Computed values

Q: What does r2SCAN give for AgCoSe$_4$ [P2/m, no. 10]?
A: The Re(ε) at 633 nm is -0.24 and the imaginary relative permittivity (2nk) at 633 nm is 15.

Task: estimate the r2SCAN result for Mg$_2$Ag$_9$Ga [P4/mmm, no. 123].
Answer: Re(ε) at 633 nm -15 and imaginary relative permittivity (2nk) at 633 nm 4.2

Q: What does r2SCAN give for Y$_2$Rh$_2$Ag [P4/mbm, no. 127]?
A: The Re(ε) at 633 nm is 0.08 and the imaginary relative permittivity (2nk) at 633 nm is 26.

Q: What does r2SCAN give for rocksalt tantalum carbide?
A: The Re(ε) at 633 nm is -9.8 and the imaginary relative permittivity (2nk) at 633 nm is 9.3.

Q: What does r2SCAN give for strontium digallide [Imma, no. 74]?
A: The Re(ε) at 633 nm is 10 and the imaginary relative permittivity (2nk) at 633 nm is 26.

Q: What does r2SCAN give for V3CrB4 [Pmm2]?
A: The Re(ε) at 633 nm is -2.1 and the imaginary relative permittivity (2nk) at 633 nm is 22.

Task: estimate the r2SCAN result for Sr4CaGe3 [I4/mcm].
Answer: Re(ε) at 633 nm 15 and imaginary relative permittivity (2nk) at 633 nm 11

Q: What does r2SCAN give for AgSeS [P2/m, no. 10]?
A: The Re(ε) at 633 nm is 0.16 and the imaginary relative permittivity (2nk) at 633 nm is 1.6.

Q: What does r2SCAN give for Sr$_3$Ag$_9$In$_2$ [Immm, no. 71]?
A: The Re(ε) at 633 nm is -14 and the imaginary relative permittivity (2nk) at 633 nm is 12.

Q: What does r2SCAN give for YNi$_3$ZnAl [P2/m, no. 10]?
A: The Re(ε) at 633 nm is -6.9 and the imaginary relative permittivity (2nk) at 633 nm is 16.

Task: estimate the r2SCAN result for UAl$_2$Si [P4/mmm, no. 123].
Answer: Re(ε) at 633 nm -3.2 and imaginary relative permittivity (2nk) at 633 nm 21

Q: What does r2SCAN give for Zr$_4$Co$_3$Ga$_{16}$ [P4/mmm, no. 123]?
A: The Re(ε) at 633 nm is 2.4 and the imaginary relative permittivity (2nk) at 633 nm is 26.

Q: What does r2SCAN give for IrPtIn$_2$ [P4/mmm, no. 123]?
A: The Re(ε) at 633 nm is 0.60 and the imaginary relative permittivity (2nk) at 633 nm is 13.

Task: estimate the r2SCAN result for BaYMg$_6$ [P$\bar{6}$m2, no. 187].
Answer: Re(ε) at 633 nm -15 and imaginary relative permittivity (2nk) at 633 nm 14

Task: estimate the r2SCAN result for Cu$_3$Sn [Cmcm, no. 63].
Answer: Re(ε) at 633 nm -0.32 and imaginary relative permittivity (2nk) at 633 nm 16

Task: estimate the r2SCAN result for MgRhPt2B [P4/mmm].
Answer: Re(ε) at 633 nm 1.6 and imaginary relative permittivity (2nk) at 633 nm 30

Task: estimate the r2SCAN result for Ni$_4$CuSi [C2/m, no. 12].
Answer: Re(ε) at 633 nm -8.9 and imaginary relative permittivity (2nk) at 633 nm 16

Q: What does r2SCAN give for Y$_3$Au$_2$Ga$_9$ [Immm, no. 71]?
A: The Re(ε) at 633 nm is 3.0 and the imaginary relative permittivity (2nk) at 633 nm is 31.

Task: estimate the r2SCAN result for ZrRhIn$_5$ [P4/mmm, no. 123].
Answer: Re(ε) at 633 nm 4.5 and imaginary relative permittivity (2nk) at 633 nm 22

Task: estimate the r²SCAN+rVV10 result for La$_8$SnBi$_4$Te$_3$ [R$\bar{3}$m, no. 166].
Answer: Re(ε) at 633 nm 9.7 and imaginary relative permittivity (2nk) at 633 nm 8.5

Task: estimate the r2SCAN result for ZrMnNiAl$_5$ [I4mm, no. 107].
Answer: Re(ε) at 633 nm 1.9 and imaginary relative permittivity (2nk) at 633 nm 23

Q: What does r2SCAN give for Sc$_4$COS$_2$ [P2/m, no. 10]?
A: The Re(ε) at 633 nm is 1.8 and the imaginary relative permittivity (2nk) at 633 nm is 3.4.

Q: What does r2SCAN give for FeNi3Zn2 [P4/mmm]?
A: The Re(ε) at 633 nm is -8.4 and the imaginary relative permittivity (2nk) at 633 nm is 18.

Q: What does r2SCAN give for ScCmO$_4$ [P4/mmm, no. 123]?
A: The Re(ε) at 633 nm is 1.8 and the imaginary relative permittivity (2nk) at 633 nm is 5.5.